Calculated properties

| crystal | system | functional | shortest Cu-Mo distance [Å] | Bader charge of the Cu solute [e] | expansion normal to the boundary, relative to the clean one [Å] |
|---|---|---|---|---|---|
| Cu at the Σ13(431)[-111] symmetric tilt GB in bcc Mo | substituting for Mo, 0.99 solute atoms per nm² | r²SCAN | 2.47 | -0.59 | -0.05 |